Task: estimate the r²SCAN result for P4Rh6Y (P-6).
Answer: heat of formation -0.98 eV atom⁻¹

Task: estimate the r2SCAN+U result for CaCo2O4 (Pmmn).
Answer: heat of formation -1.88 eV atom⁻¹

Task: estimate the r²SCAN result for hexagonal perovskite Ba3Ir2MgO9.
Answer: heat of formation -2.16 eV atom⁻¹

Task: estimate the r2SCAN+rVV10 result for vacancy-ordered double perovskite Cl6HfRb2 (Fm-3m).
Answer: heat of formation -2.36 eV atom⁻¹

Q: What does r²SCAN give for Ni3Si (Pm-3m)?
A: The heat of formation is -0.43 eV atom⁻¹.
As measured, it has a formation enthalpy of -35.5 kcal/mol (298 K).

Task: estimate the r²SCAN result for AsCuO4 (Cmcm).
Answer: heat of formation -0.93 eV atom⁻¹

Task: estimate the HSE result for K2O5Ti2 (C2/m).
Answer: heat of formation -2.78 eV atom⁻¹

Task: estimate the r2SCAN+rVV10 result for Cs2SrP2O7 (C2/c).
Answer: heat of formation -2.78 eV atom⁻¹

Q: What does r²SCAN give for MoOF3 (Cmcm)?
A: The heat of formation is -2.59 eV atom⁻¹.

Q: What does r²SCAN give for MgNi2Sb (Fm-3m)?
A: The heat of formation is -0.20 eV atom⁻¹.

Task: estimate the r2SCAN+U result for Fe4(PO4)3 (Cc).
Answer: heat of formation -2.16 eV atom⁻¹

Task: estimate the HSE result for alpha-Ag3O4V.
Answer: heat of formation -1.16 eV atom⁻¹

Q: What does r²SCAN give for F7Lu2Na (Cmm2)?
A: The heat of formation is -4.07 eV atom⁻¹.

Q: What does HSE give for ordered Mg0.25Cd0.75S (P-43m)?
A: The heat of formation is -0.97 eV atom⁻¹.

Task: estimate the r²SCAN result for KO7SbZn4 (P63mc).
Answer: heat of formation -1.70 eV atom⁻¹

Task: estimate the r²SCAN result for Ge2TaTi2 (P4/mbm).
Answer: heat of formation -0.65 eV atom⁻¹

Q: What does r2SCANh give for Mg2O8Sn3 (P63mc)?
A: The heat of formation is -2.14 eV atom⁻¹.

Task: estimate the HSE result for 2H-LiNbS2 (P63/mmc).
Answer: heat of formation -1.49 eV atom⁻¹

Task: estimate the r²SCAN result for ordered Mg1.5Zn0.5Au (Cmmm).
Answer: heat of formation -0.45 eV atom⁻¹

Q: What does r²SCAN give for Ir4Mg3Ta (Im-3m)?
A: The heat of formation is -0.57 eV atom⁻¹.

Task: estimate the r2SCAN+rVV10 result for GaAl2P3 (P3m1).
Answer: heat of formation -0.66 eV atom⁻¹

Q: What does r²SCAN give for CaMg3O4 (Imm2)?
A: The heat of formation is -2.87 eV atom⁻¹.

Task: estimate the optB86b-vdW result for In3Mg5 (Fmmm).
Answer: heat of formation -0.09 eV atom⁻¹

Task: estimate the r²SCAN result for CaIrMg4 (Pmma).
Answer: heat of formation -0.27 eV atom⁻¹